DFT results

Calculations on the Be2MgSe3(010) surface (Cc) (5.8 Å slab) with GGA-PBEsol yield a CBM depth below vacuum of 3.37 eV. Calculations on the PtRbO6I(11-20) surface (P312) (10.4 Å slab) with vdW-DF2 yield a CBM depth below vacuum of 5.17 eV. Calculations on a sheet of CoAlCl6 (C2) (3 layers) with rVV10 yield a CBM depth below vacuum of 5.74 eV. Calculations on a nanosheet of ZrBrCl (P21/m) (thickness 1 layer) with LDA yield a CBM depth below vacuum of 4.21 eV. Calculations on the LaCsTe2(11-20) surface (R3m) (7.0 Å slab) with PBEsol+D3(BJ) yield a CBM depth below vacuum of 2.50 eV. Calculations on a sheet of Hf2ZrTiSe8 (C2/m) (2 layers) with HSE06+D3 yield a CBM depth below vacuum of 5.13 eV. Calculations on a nanosheet of SnMgO2 (Pmm2) (thickness 1 layer) with HSE06 (remark: doubtful) yield a CBM depth below vacuum of 1.79 eV. With GGA-PBEsol, we obtain for the Bi2MgSr2(100) surface (Cmc21) (9.7 Å slab) a CBM depth below vacuum of 3.36 eV. Calculations on the TlKS(100) surface (P21/m) (22.2 Å slab) with HSE06 yield a CBM depth below vacuum of 1.57 eV. Calculations on the ordered Ga0.25Al0.75P0.5As0.5(11-20) surface (P3m1) (9.8 Å slab) with HSE06 yield a CBM depth below vacuum of 3.70 eV. Calculations on the ordered Cd0.8Zn0.2S0.8Te0.2(100) surface (Imm2) (8.3 Å slab) with LDA yield a CBM depth below vacuum of 4.41 eV. Calculations on a neutral Te monovacancy (V_Te) (6-fold site) in a sheet of Te2Se (48 atoms/cell) with GGA-PBEsol (remark: doubtful) yield a CBM depth below vacuum of 4.78 eV. Calculations on the MnInScSe3(110) surface (Cmcm) (11.1 Å slab) with HSE06 (remark: not the ground state; doubtful) yield a CBM depth below vacuum of 4.13 eV. Calculations on the (100) surface of MgHg2S3 (Cmc21) (6.1 Å film) with HSE06 yield a CBM depth below vacuum of 3.72 eV. With LDA, we obtain for a nanosheet of Bi2MgTe4 (R-3m) (thickness 1 layer) a CBM depth below vacuum of 4.27 eV. With optPBE-vdW, we obtain for the Ti3Pb2O8(110) surface (C2/m) (16.0 Å slab) a CBM depth below vacuum of 3.31 eV. With r²SCAN, we obtain for the HfBa2OS3(010) surface (Immm) (7.5 Å slab) a CBM depth below vacuum of 2.48 eV. Calculations on the SnMg3Se4(100) surface (I-42m) (12.3 Å slab) with GGA-PBEsol yield a CBM depth below vacuum of 4.86 eV. Calculations on the B3 lithium chloride(110) surface (3.8 Å slab) with LAK yield a CBM depth below vacuum of 1.64 eV. With PBEsol+U+SOC, we obtain for the (10-10) surface of BaCoO2 (P3121) (6.6 Å film) a CBM depth below vacuum of 1.97 eV. With r²SCAN, we obtain for the BiLaO3(010) surface (P21/c) (6.3 Å slab) a CBM depth below vacuum of 2.12 eV. Calculations on a sheet of MgAu2F8 (C2/m) (2 layers) with LDA yield a CBM depth below vacuum of 6.51 eV. With WC, we obtain for the In2PBi(110) surface (I-42d) (8.9 Å slab) a CBM depth below vacuum of 3.94 eV. Calculations on the ordered Cs0.5Rb0.5InO(010) surface (Cm) (3.6 Å slab) with r2SCAN+D3(BJ)-ATM (remark: doubtful: the cells may differ in a second way, such as a distortion that only some of them made, so their differences needn't come from the stated change) yield a CBM depth below vacuum of 1.19 eV.